Calculated properties

Task: estimate the HSE result for a defect pair of a germanium-for-gallium substitution and a manganese-for-gallium substitution in GaN (charge 0, spin 5/2, about C1 symmetry).
Answer: sum of Ga atomic spin populations 0.10 electrons, sum of Ge atomic spin populations 0.01 electrons, sum of Mn atomic spin populations 4.57 electrons and sum of N atomic spin populations 0.32 electrons